Computed values

Stillinger-Weber (force field) predicts that R8 silicon in R-3 (-0.5% uniaxial strain along [0001]) has a wavenumber of the lowest-lying optical phonon at the Brillouin zone centre (negative if imaginary) of 124.3 1/cm.

r2SCAN meta-GGA gives magnesium mercury telluride (MgHgTe2) in R3m a wavenumber of the lowest-lying optical phonon at the Brillouin zone centre (negative if imaginary) of 28.06 1/cm.

DFT (PBE) predicts that gallium indium nitride (GaIn3N4) in P-43m has a wavenumber of the lowest-lying optical phonon at the Brillouin zone centre (negative if imaginary) of 109.4 1/cm.

DFT (PBEsol) predicts that CdSe in Fm-3m (+3.6% uniaxial strain along [111]) has a wavenumber of the lowest-lying optical phonon at the Brillouin zone centre (negative if imaginary) of 98.54 1/cm.

rigid-ion Morse (force field) predicts that wurtzite magnesium oxide (+1.6% uniaxial strain along [0001]) has a wavenumber of the lowest-lying optical phonon at the Brillouin zone centre (negative if imaginary) of 151.9 1/cm.

DFT (PBE) gives a sheet of WSSe (+2% biaxial strain in its plane) a wavenumber of the lowest-lying optical phonon at the Brillouin zone centre (negative if imaginary) of 194.6 1/cm.

DFT (PBEsol) predicts that AgCu2Al intermetallic in F-43m has a wavenumber of the lowest-lying optical phonon at the Brillouin zone centre (negative if imaginary) of 136.8 1/cm.

DFT (PBEsol) gives SbAlPAs in Pmm2 a wavenumber of the lowest-lying optical phonon at the Brillouin zone centre (negative if imaginary) of 86.42 1/cm.